Simulation summary

| Crystal | Space group | Case | Functional | Remark | Result | measured |
|---|---|---|---|---|---|---|
| TaLaCa2O6 | Pc | - | r2SCAN | - | highest polar LO phonon frequency 755 cm⁻¹ | - |
| Cd4BeTe5 | I-4 | electrons | HSE06+SOC | - | largest ratio of power factor to scattering time at 300 K 1.4 ×10¹⁰ W/(m K² s); largest ratio of power factor to scattering time at 600 K 3.7 ×10¹⁰ W/(m K² s); largest ratio of power factor to scattering time at 900 K 7.1 ×10¹⁰ W/(m K² s) | - |
| InZr2C MAX phase | P63/mmc | - | r2SCAN+SOC | The undoped crystal's own electrons and holes change the coefficient by 10 μV/K or more up to 10²¹ per cm³ at 300 K, up to 10²¹ at 600 K and up to 10²¹ at 900 K, and the second set's often at heavier doping and lower temperature too. Those values hang on the overlap, and on giving electrons and holes the same relaxation time. r2SCAN can close a real gap. HSE06 gives these bands no gap | a-axis electrical conductivity per relaxation time σ/τ of the undoped material at 300 K 410 ×10¹⁸ per Ω m s; a-axis electrical conductivity per relaxation time σ/τ of the undoped material at 600 K 410 ×10¹⁸ per Ω m s; a-axis electrical conductivity per relaxation time σ/τ of the undoped material at 900 K 410 ×10¹⁸ per Ω m s; intrinsic σ/τ along c at 300 K 61 ×10¹⁸ per Ω m s; intrinsic σ/τ along c at 600 K 63 ×10¹⁸ per Ω m s; intrinsic σ/τ along c at 900 K 67 ×10¹⁸ per Ω m s | - |
| PdCaF4 | I4/mcm | T = 300 K | r2SCAN | - | lattice contribution to the thermal conductivity 6.1 W/m-K; monoisotopic lattice thermal conductivity 6.1 W/m-K; κph with boundary scattering for 100 nm grains 4.4 W/m-K; lattice thermal diffusivity 2.3 mm²/s; isochoric volumetric heat capacity 2.65 MJ/(m³ K); anharmonic phonon linewidth as a percentage of phonon frequency (weighted by heat capacity) 2.5 | - |
| BiBa2O4 | P1 | - | HSE06+SOC | - | undoped electrical conductivity over relaxation time along the best-conducting direction at 300 K 7.4e-05 ×10¹⁸ per Ω m s; undoped electrical conductivity over relaxation time along the best-conducting direction at 600 K 0.058 ×10¹⁸ per Ω m s; undoped electrical conductivity over relaxation time along the best-conducting direction at 900 K 0.64 ×10¹⁸ per Ω m s; σ2/τ (undoped, 300 K) 7e-05 ×10¹⁸ per Ω m s; σ2/τ (undoped, 600 K) 0.054 ×10¹⁸ per Ω m s; σ2/τ (undoped, 900 K) 0.60 ×10¹⁸ per Ω m s | - |
| NbSbF10 | P-1 | - | r2SCAN and r2SCAN+rVV10 | - | high-frequency dielectric constant 2.16; ε_ionic 3.39; optical refractive index 1.47; Δn 0.017; sub-gap reflectivity R 0.036; clamped-ion polarisability 11.4 Å³ per formula unit | - |
| (NH4)2SiF6 | P63mc | - | r2SCAN+rVV10 | has imaginary modes | phonon ω_min (imaginary modes negative) -187 cm⁻¹; frequency of the highest phonon mode 3524 cm⁻¹; highest Γ-point LO phonon wavenumber 3524 cm⁻¹ | - |
| NbO2 | C2/m | - | HSE06+SOC | - | undoped electrical conductivity over relaxation time along the best-conducting direction at 300 K 0.0074 ×10¹⁸ per Ω m s; undoped electrical conductivity over relaxation time along the best-conducting direction at 600 K 0.53 ×10¹⁸ per Ω m s; undoped electrical conductivity over relaxation time along the best-conducting direction at 900 K 2.7 ×10¹⁸ per Ω m s; σ2/τ (undoped, 300 K) 0.0073 ×10¹⁸ per Ω m s; σ2/τ (undoped, 600 K) 0.43 ×10¹⁸ per Ω m s; σ2/τ (undoped, 900 K) 1.8 ×10¹⁸ per Ω m s | - |
| V5Se4 | C2/m | - | r2SCAN | may be too low, without LO-TO splitting | frequency of the highest phonon mode 320 cm⁻¹ | - |
| CdS | R3m | valence-band holes | HSE06+SOC | - | S (300 K, doping 1e+18 cm⁻³) 564 μV K⁻¹; S (300 K, doping 1e+19 cm⁻³) 368 μV K⁻¹; S (300 K, doping 1e+20 cm⁻³) 190 μV K⁻¹; S (300 K, doping 1e+21 cm⁻³) 62 μV K⁻¹ | - |
| Ba2ScAlSe5 | Cmc21 | - | r2SCAN+rVV10 and r2SCAN | - | elastic stiffness C44 16.9 GPa; elastic stiffness C55 37.1 GPa; elastic stiffness C66 28.9 GPa | - |
| Sc3RuC4 | Immm | - | r2SCAN | - | Δa/a0 in percent at a ΔV/V0 of 1% 0.52; Δb/b (%) per 1% ΔV/V 0.17; percentage lattice strain Δc/c at 1% volume dilatation 0.31 | - |
| Zn3TeS2 | Cc | T = 300 K | r2SCAN | - | percentage ratio of third-order to harmonic forces under classical thermal sampling 21; four-phonon percentage of the total scattering rate of heat-carrying phonons 17; 100 × κC/(κP + κC) 1 | - |
| MgNiF5 | P21/c | at 300 K | r2SCAN+U | - | frequency ω at which the normalized cumulative κL reaches 50% 59 cm⁻¹; frequency ω at which the normalized cumulative κL reaches 90% 180 cm⁻¹ | - |
| AgAlTe2 | I-42d | holes | PBEsol on HSE06 bands+SOC | - | carrier drift mobility in the a direction at 300 K 190 cm²/(V s); 300 K charge-carrier drift mobility parallel to the c-axis 330 cm²/(V s) | - |
| Pb2O5S | C2/m | CB electrons | HSE06+SOC | - | S (600 K, doping 1e+18 cm⁻³) -550 μV K⁻¹; S (600 K, doping 1e+19 cm⁻³) -353 μV K⁻¹; S (600 K, doping 1e+20 cm⁻³) -170 μV K⁻¹; S (600 K, doping 1e+21 cm⁻³) -48 μV K⁻¹ | - |
| Zn2CaAs2 | P-3m1 | - | r2SCAN | - | high-frequency dielectric constant 10.8; ε_ionic 8.05; optical refractive index 3.29; Δn 0.120; sub-gap reflectivity R 0.285; clamped-ion polarisability 19.0 Å³ per formula unit | - |
| ScGeTaO6 | P42nm | - | HSE06 | - | high-frequency dielectric constant 4.29; optical refractive index 2.07; Δn 0.102; sub-gap reflectivity R 0.122; clamped-ion polarisability 12.3 Å³ per formula unit | - |
| half-Heusler PdScSb | - | T = 600 K | r2SCAN | - | median free path of the heat carriers 28 nm; κ-weighted median phonon speed 2.4 km/s; median phonon scattering time for heat-carrying modes 10 ps | - |
| CdBeSi2P4 | I-4 | CB electrons | r2SCAN+SOC | - | largest ratio of power factor to scattering time at 300 K 11 ×10¹⁰ W/(m K² s); largest ratio of power factor to scattering time at 600 K 35 ×10¹⁰ W/(m K² s); largest ratio of power factor to scattering time at 900 K 67 ×10¹⁰ W/(m K² s) | - |
| ZnAl10O16 | R3m | at 300 K | r2SCAN | - | intragranular κ_lat along the a axis (grain size 100 nm) 13 W/m-K; κL ∥ b (within one 100 nm grain) 13 W/m-K; c-axis lattice thermal conductivity of a single 100 nm grain 8.0 W/m-K | - |
| Ti5Si4 | Pnma | - | r2SCAN | - | ΔVZP/V_static 0.56 % of volume; volume V at T = 300 K 15.23 Å³ per atom; mass density at 300 K 4.26 g cm⁻³; bulk modulus K0 in the static approximation 149 GPa; K(T = 0 K) 146 GPa; K(T = 300 K) 144 GPa | Ti5Si4 (tetragonal, P41212): density = 4.25 g/cm³ |
| Zn5Nd | P6/mmm | - | r2SCAN | - | wavenumber shift per unit pressure of the highest-lying mode 5.1 cm-1/GPa; Grüneisen parameter γi of the highest-wavenumber mode 1.91; min. Grüneisen γ (modes ≥ 50 cm-1) 1.2; incompressibility 87 GPa | - |
| HoSeO3Cl | Pnma | - | r2SCAN | - | minimum selenium–oxygen bond distance d_min 1.67 angstrom; minimum holmium–oxygen bond distance d_min 2.19 angstrom; minimum holmium–chlorine bond distance d_min 2.71 angstrom | - |